1. ordered Ta<sub>0.25</sub>Nb<sub>0.75</sub>As in C2: r²SCAN highest zone-centre vibration of the computed cell 289.1 cm⁻¹, energy of mixing from TaAs and NbAs in the I41md structure -1.325 meV/atom
2. AuNi<sub>4</sub>Sc in F-43m: PET-MAD-S 1.6 (machine-learned potential) (remark: without LO-TO splitting) highest zone-center phonon frequency 366 cm-1
3. 1T-manganese diselenide, biaxially strained by +1.5% in the (0001) plane: r2SCAN+rVV10+SOC net magnetic moment 1.02 μB/atom; vs measured: MnSe2 (P-3m1): saturation moment per atom = 1.3 μB (monolayer, film, approximate, MBE-grown on GaSe-seeded GaAs)
4. Cu3Au-type Pt<sub>3</sub>V, uniaxially strained by +1% along [111]: r²SCAN lowest optical phonon at the zone centre (negative if imaginary) 110.5 cm⁻¹
5. In<sub>4</sub>NAs<sub>2</sub>Sb in I-42m, at 0.5 GPa: LDA (remark: without LO-TO splitting) highest zone-center phonon frequency 494 cm-1
6. InGa2Zn in P4/mmm: OFR2 formation energy 0.18 eV/atom
7. Cd2Zn4SeS5 in P1, +3% uniaxial strain along [001]: r²SCAN lowest optical phonon at the zone centre (negative if imaginary) 51.63 cm⁻¹, mean electronic relative permittivity 5.663, long-wavelength refractive index (mean over directions) 2.380
8. SiCO4 in P1: r²SCAN volume 11.8 Å³/atom
9. ordered TiSi<sub>0.5</sub>Ge<sub>0.5</sub> in Amm2: PET-OMAD-S (machine-learned potential) shear modulus (Hill average) 78.10 GPa, Young's modulus (Hill average) 196.9 GPa, Poisson's ratio (Hill average) 0.260, longitudinal speed of sound in a polycrystal 6.672 km/s, transverse speed of sound in a polycrystal 3.798 km/s, elastic Debye temperature 508.9 K
10. Ga<sub>2</sub>In<sub>5</sub>As<sub>3</sub>Sb<sub>4</sub> in R3m: PET-MAD-S 1.6 (machine-learned potential) lowest optical phonon at the zone centre (negative if imaginary) 22.94 cm⁻¹, mean lattice thermal conductivity at 300 K 8.108 W/(m K), lattice thermal conductivity across the c axis at 300 K 8.849 W/(m K), lattice thermal conductivity along the c axis at 300 K 6.627 W/(m K), mean lattice thermal conductivity at 300 K with a single isotope of each element 8.144 W/(m K)
11. GaAuTi in F-43m, (001) in-plane biaxial strain of -3.6%, no out-of-plane cell relaxation: r²SCAN mean distance to the nearest neighbour 2.558 Å, shortest distance from Ga to its first shell of neighbours 2.558 Å, longest distance from Ga to its first shell of neighbours 2.558 Å
12. In<sub>3</sub>Zn<sub>3</sub>Ag<sub>3</sub>TiZr<sub>2</sub> in Cmm2: PBEsol bulk modulus 106 GPa